Calculated properties

hydrogenated amorphous SiC with 42 atomic percent hydrogen (simulated as Si40C44H60), reaction Si-CH3 + CH3OH → Si-OCH3 + CH4 of one molecule with one Si-CH3 bond, attack at Si in 4-fold C coordination, breaking a typical 1.86 Å bond to C, which has 3 H and 1 Si nearest neighbors and bond angles of 107°, 113° and 114° with that bond by r2SCAN+rVV10 (remark: barely checked against measurements; the glass is a bond-switching model; probably about 0.2 eV too low, to judge by coupled cluster on molecules) => transition-state energy relative to the gas-phase molecule and pristine glass 2.80 eV, energy barrier relative to the most stable pre-reaction complex at the bond 2.56 eV
the gas-phase protolysis Ga(CH3O)(CH3)2 + CH3OH → Ga(CH3O)2(CH3) + CH4 by transition-state theory with Eckart tunneling on PW6B95-D3(BJ)//ωB97X-D3(BJ) (remark: the same calculation in ωB97M-V missed its lab check on rates) => log10 k at 100 °C (high-pressure limit, k in cm³ molecule⁻¹ s⁻¹) -21.8, log10 k at 200 °C (high-pressure limit, k in cm³ molecule⁻¹ s⁻¹) -20.3, log10 k at 300 °C (high-pressure limit, k in cm³ molecule⁻¹ s⁻¹) -19.3, log10 k at 400 °C (high-pressure limit, k in cm³ molecule⁻¹ s⁻¹) -18.5
amorphous mixed oxide of indium, gallium and zinc in the atomic proportions 2:1:3, O atom (bonded to 2 Ga and 1 Zn; 1.84 Å from the defect) at an O vacancy (charge +2; the missing O was bonded to 1 Ga and 3 Zn; nearest metals Zn at 2.2 Å, Ga at 2.2 Å, Zn at 2.2 Å, Zn at 2.6 Å and Ga at 3.2 Å) by DFT-r2SCAN (remark: not checked against measurements; a learned potential made the glass; includes a lasting rearrangement of the glass; without the cell's charged background, about 0.2 eV higher per unit of positive charge; with the core hole its sign may differ) => O 1s BE shift (initial state only) vs. mean O BE of the defect-free film 0.45 eV, initial-state O 1s core-level binding energy shift relative to the same atom in the defect-free structure 0.70 eV
Ti45C30N25 with an amorphous structure, static configuration from a melt quench by r2SCAN + Kubo-Greenwood on PBEsol geometries (remark: this method missed its lab check on glasses; the true value may be far higher, owing to localization; some light atoms bonded to each other; a learned potential made the glass) => residual resistivity 308 μΩ·cm
SiH2Cl2 on Co/Si-terminated CoSi(100) with 13.7 preadsorbed Si atoms per nm², slab area 1.17 × 10⁻¹⁴ cm² per cell by optB88-vdW//rev-vdW-DF2 (remark: the same calculation in rev-vdW-DF2 missed its lab check on clean surfaces) => E_ad (negative = bound) -0.50 eV
rutile TiO2 with 1 Lu for Ti and 1 Ta for Ti in 16 formula units, lowest arrangement found, stress-free, space group Cm, the ideal rutile cell's axes a ≤ b by r2SCAN+rVV10 (remark: not checked against measurements; the rutile cell can't hold a distortion that may lower it; functionals disagree on how polar it is; the cell is polar, so this may be a frozen ferroelectric's response; undoped rutile TiO2 comes out much too soft; includes local shifts around the defects) => ionic polarization calculated from formal charges 5.9 μC/cm²
zinc-blende CdTe in F-43m, F on Te's site next to a vacancy of Cd, charge +1, Cs symmetry, local vibrational mode: the 2nd highest of 2 found about its light atoms by DFT-r2SCAN (remark: the structure may be metastable in r2SCAN) => harmonic wavenumber 211 cm^-1, vibrational wavenumber in the harmonic approximation using a cell with 64 sites and a single k point 212 cm^-1
otherwise H-passivated Ge(001)-(2×1) surface, gain peak (mostly the symmetric B-H stretch of BH2 bonded to two Ge) in the infrared difference spectrum (after less before, reacting groups only, field normal to the surface, 20 cm-1 line width) of the step B2H6(g) → BH3* + BH3(g) (at the two atoms of one dimer (bare Ge and bare Ge)), computational cell 2.6 nm² in area by r2SCAN+rVV10 (remark: not checked against measurements; the product may have lower forms) => increase in infrared intensity per cell (equivalent single line of the same height) 25 km/mol
pristine TiN(100), one impact of a neutral 50 eV Ar atom, θ = 0°, aim point 0.1 Å from the topmost Ti, impact parameter 0.10 Å to an Ti at depth 0.2 Å and 0.10 Å to an N at depth 2.2 Å, T = 0 K, depth positive below the host's top atom, negative above by r2SCAN molecular dynamics (remark: one trajectory, not a mean) => projectile kinetic energy at 30.2 fs 1.97 eV, projectile kinetic energy at 46.9 fs 3.61 eV, projectile kinetic energy at 61.9 fs 3.97 eV, projectile kinetic energy at 75.8 fs 4.08 eV, projectile kinetic energy at 90.8 fs 4.07 eV, projectile kinetic energy at 106.1 fs 4.05 eV
amorphous In-Zn mixed oxide with a molar In-to-Zn ratio of 1:3, O atom (neighbours Zn at 1.85 Å (which has 4 O), Zn at 1.87 Å (4 O), Zn at 1.89 Å (4 O)), quenched structure 6, no defects, broadening of 1 eV, energy axis shifted so the ZnO peak matches experiment by r2SCAN with half a core hole (remark: such values missed their lab check; a learned potential made the glass) => X-ray absorption onset E_onset at the O K edge (0.25 Mb criterion) 531.54 eV, centre of gravity of the oxygen K-edge X-ray absorption spectrum over 528–548 eV 539.17 eV, 1st peak energy in O K-XANES (of 3 peaks) 534.2 eV, O K-edge absorption peak energy (2nd of 3 peaks) 536.4 eV, O K-edge photoabsorption peak location (no. 3 of 3) 542.9 eV
amorphous In-Ga mixed oxide with a molar In-to-Ga ratio of 3:1, O atom (bonded to 3 In and 1 Ga at 1.87 to 2.17 Å), quenched structure 5, no defects by LAK on r2SCAN geometries (remark: such values missed their lab check; a learned potential made the glass) => ¹⁷O NMR quadrupolar coupling parameter C_Q 1.91 MHz
amorphous Ga2O3, Ga atom (with a share of the trapped electrons; neighbours O at 1.89, 1.89 and 2.01 Å; nearest metal Ga at 2.53 Å; 1.37 Å from the defect) at an O vacancy (charge 0; the missing O was bonded to 3 Ga; nearest metals Ga at 1.4 Å, Ga at 1.5 Å, Ga at 2.3 Å, Ga at 3.3 Å and Ga at 3.3 Å) by DFT-r2SCAN (remark: a learned potential made the glass) => s-electron gain inside the atomic sphere vs. the same atom with no defect 0.13
ordered Hf0.5Zr0.5O2 in Pc, Ti(Hf)-H(i) complex, polar orthorhombic phase, Hf and Zr in alternate (001) planes, charge 0, C1 symmetry, local vibrational mode: the 2nd highest of 3, a bend or wag of H across its bond to O by DFT-r2SCAN => harmonic wavenumber 898 cm^-1, harmonic wavenumber after ¹⁶O → ¹⁸O isotopic substitution of one oxygen atom 0.97 Å from the defect's hydrogen 897 cm^-1
N substituting for O near the interface of Al2O3 on Al0.25Ga0.75N(0001), Ga-face (0001) Al0.25Ga0.75N/amorphous Al2O3 interface 1, 1.0 Å on the a-Al2O3 side, bonded to 2 Al + 1 Ga by TASK (remark: one site in one model; shallow levels aren't counted; a nearby site is lower; a lower state of another sort isn't counted; includes a wider rearrangement of the stack) => equilibrium trap charge state with the Fermi level at E_v of Al0.25Ga0.75N 3 e, stable charge q at the Al0.25Ga0.75N conduction-band edge Fermi level position -1 e
β-Si3N4(0001) with respective NH2 and NH surface densities of 6.0 and 6.0 nm⁻², reaction Ga-N-H* + AlCl3 → Ga-N-AlCl2* + HCl (next cycle's ligand exchange; following N-H* + GaMe3 → N-GaMe2* + CH4 and then N-GaMe2* + NH3 → N-GaMe(NH2)* + CH4 and then N-GaMe(NH2)* + NH3 → N-Ga(NH2)2* + CH4; the grafted Ga is bonded to one N and one NH2 of the surface), simulation box cross-sectional area: 1.50 nm2 by rev-vdW-DF2//r2SCAN+rVV10 (remark: r2SCAN+rVV10 missed its lab check on barriers; a higher saddle may lie on the way; other bonds change too) => E_act from the largest minimum-to-saddle rise 0.53 eV, transition state energy E_TS referenced to the non-interacting reactants -2.07 eV, reverse barrier, largest rise from a minimum to a saddle 0.39 eV, overall activation energy (maximum energy increase from any state to any later state, including desorption) 1.92 eV
amorphous mixed oxide of indium, gallium and zinc in the atomic proportions 1:3:2, Zn atom (bonded to 4 O at 1.94 to 2.00 Å), quenched structure 8, no defects by LAK on r2SCAN geometries (remark: such values missed their lab check; a learned potential made the glass; the sign means little, as η is near 1) => ⁶⁷Zn quadrupolar coupling constant C_Q 7.1 MHz